Calculated properties

At the r2SCAN level, Al7O23P5 in P1 shows a shear modulus of 28 GPa and a Young's modulus of 66 GPa. According to r2SCAN, DyLuO2S in P3m1 has a shear modulus of 74 GPa and a Young's modulus of 188 GPa. At the r2SCAN level, WTiB2 in Amm2 shows a shear modulus of 240 GPa and a Young's modulus of 565 GPa. At the PBEsol level, NiRe3 in Pm-3m shows a shear modulus of 170 GPa and a Young's modulus of 440 GPa. According to PBEsol, AlCr4B4 in Immm has a shear modulus of 211 GPa and a Young's modulus of 503 GPa. According to r2SCAN, Ir2AlO6 in Pbcn has a shear modulus of 106 GPa and a Young's modulus of 277 GPa. At the r2SCAN level, TaBiCa2O6 in P21 shows a shear modulus of 62 GPa and a Young's modulus of 159 GPa. At the r²SCAN+U level, Li2Ni3O5 in C2/m shows a shear modulus of 96 GPa and a Young's modulus of 240 GPa. At the r2SCAN level, La8NiRh5 in I-4 shows a shear modulus of 16 GPa and a Young's modulus of 44 GPa. According to r2SCAN, SnNbSc in I4/mmm has a shear modulus of 25 GPa and a Young's modulus of 70 GPa. At the r2SCAN level, Sn2Bi2Se5 in P-3m1 shows a shear modulus of 17 GPa and a Young's modulus of 43 GPa. At the r²SCAN+rVV10 level, Nd2BiO2 in Cmce shows a shear modulus of 36 GPa and a Young's modulus of 91 GPa. According to r2SCAN, RuReB4 in P-6m2 has a shear modulus of 253 GPa and a Young's modulus of 606 GPa. According to r²SCAN+U, Mo3HfLu4O14 in R-3 has a shear modulus of 94 GPa and a Young's modulus of 244 GPa. According to r2SCAN, TlBaKGe in F-43m has a shear modulus of 12 GPa and a Young's modulus of 31 GPa. According to r²SCAN+rVV10, Bi2TlSbTe2I6 in C2 has a shear modulus of 5 GPa and a Young's modulus of 14 GPa. At the r2SCAN level, ZnCuV3 in P4/nmm shows a shear modulus of 46 GPa and a Young's modulus of 125 GPa. At the r2SCAN level, YBiAl2O6 in R3 shows a shear modulus of 107 GPa and a Young's modulus of 265 GPa. According to r2SCAN, SnPTe3 in R-3 has a shear modulus of 4 GPa and a Young's modulus of 12 GPa. At the r²SCAN+rVV10 level, Bi4Sn4MgY4Li3 in P-4m2 shows a shear modulus of 31 GPa and a Young's modulus of 78 GPa. According to r2SCAN, Ti5O9 in C2/m has a shear modulus of 83 GPa and a Young's modulus of 214 GPa. At the r2SCAN level, Cr3Co2SiN in Fd-3m shows a shear modulus of 141 GPa and a Young's modulus of 342 GPa. At the r2SCAN level, Ti3Al2Si2O13 in P31m shows a shear modulus of 85 GPa and a Young's modulus of 221 GPa. At the r²SCAN+rVV10 level, ordered Cd0.25Zn0.75Se in I-42m shows a shear modulus of 25 GPa and a Young's modulus of 66 GPa.